Calculated properties

fluorinated α-Al2O3(0001), with 15.3 F per nm², reaction Al(NMe2)3* → Al vacancy + Al(NMe2)3(g) at a top Al atom (originally bonded to 3 O and 3 F), 1.37 nm² cell | ωB97M-V//r2SCAN+rVV10 (remark: not checked against measurements; the last uptake includes an O atom's return to its site) | ΔE_des of the etch product 1.24 eV